DFT results

Task: estimate the HSE06 hybrid DFT result for Sc2InAlN4 (space group Pm, no. 6) (+2% strain along the [010] axis, no transverse cell relaxation).
Answer: calculated smallest direct gap 3.167 eV

Task: estimate the r2SCAN+rVV10 result for SnSb2S2Te2 (space group R3m, no. 160) (under uniaxial strain of +2.4% in the [1-100] direction).
Answer: lowest optical phonon at the zone centre (negative if imaginary) 27.08 cm⁻¹